{"compound": "As₂CdSr₂", "space_group": "Cmc2₁, no. 36", "method": "r2SCAN+rVV10 and r2SCAN", "largest longitudinal e [C/m²]": 0.59, "largest longitudinal d [pC/N]": 18.2, "largest shear d [pC/N]": 26.8, "size of hydrostatic d [pC/N]": 4.2, "largest longitudinal g [mV m/N]": 118, "largest thickness coupling k2 [%]": 4.3}
{"compound": "AgSnTm", "space_group": "P6₃mc, no. 186", "system": "conduction electrons", "method": "r2SCAN + SOC", "remark": "The undoped crystal's own electrons and holes change the coefficient by 10 μV/K or more up to 10²¹ per cm³ at 300 K, up to 10²¹ at 600 K and up to 10²¹ at 900 K, and the second set's often at heavier doping and lower temperature too. Those values hang on the overlap, and on giving electrons and holes the same relaxation time. r2SCAN can close a real gap. In the DFT code and without spin-orbit coupling, HSE06 gives these bands no gap", "Seebeck coefficient at 300 K (doping 1e+18 per cm³) [μV/K]": -14, "Seebeck coefficient at 300 K (doping 1e+19 per cm³) [μV/K]": -14, "Seebeck coefficient at 300 K (doping 1e+20 per cm³) [μV/K]": -13, "Seebeck coefficient at 300 K (doping 1e+21 per cm³) [μV/K]": -12}